Computed values

Crystal, Space group, Case, Theory, Remark, Result
orthorhombic titanium disilicide, Fddd, "random substitution of titanium by silver, c = 6.2/100 per lattice site, or 19% relative to Ti sites only", LDA on PBEsol geometries, -, Fermi-level DOS per atom 0.37 states/(eV atom)
amorphous gallium zinc oxide with an atomic Ga:Zn ratio of 2:1, -, "12 non-hydroxyl O atoms (those within 4 Å of the defect) at interstitial H (charge -1; as a hydroxyl; nearest metals Ga at 2.5 Å, Ga at 2.5 Å, Ga at 2.6 Å, Ga at 3.0 Å and Ga at 3.1 Å)", r2SCAN, "not checked against measurements; a learned potential made the glass; metals trap two of the electrons; includes a lasting rearrangement of the glass; without the cell's charged background, about 0.2 eV higher per unit of positive charge", "mean O 1s ΔBE (initial state, same atoms, defective minus defect-free) -0.18 eV"